Simulation summary

HSE06 run on hexagonal lanthanum oxide, fluorine–vacancy defect pair (FO–VO), charge -1, spin 1, on the O site with 6 La at a mean 2.73 Å and the O site with 4 La at a mean 2.39 Å, about Cs symmetry, nucleus: La with 7 O at 2.36 to 2.78 Å, 5.37 Å from the atom with the most spin, mean of 2 alike finished: net spin on the atom (in its Voronoi cell) = 0.021 electrons, net p spin on the atom (in its PAW sphere) = 0.001 electrons, net d spin on the atom (in its PAW sphere) = 0.008 electrons, net f spin on the atom (in its PAW sphere) = 0.003 electrons
GGA-PBEsol run on amorphous phase of Mo72Si18O10, rapidly cooled from the liquid state (remark: a learned potential made the glass) finished: density of states at the Fermi level = 0.66 states/(eV atom)